First-principles data

Formula; Symmetry; System; Method; Mean distance to the nearest neighbour [Å]; Distance between the film's outermost nuclei [Å]; Shortest distance between two atoms [Å]
CrLaF6(001); Fm-3m; thickness t = 8.4 Å; HSE06; 1.945; 8.070; 1.778